| Formula | Space group | Method | Average volume per atom [A^3/atom] |
|---|---|---|---|
| Al7 Cu2 Ni5 | Cmmm | PET-OMat-S (machine-learned potential) | 12.3 |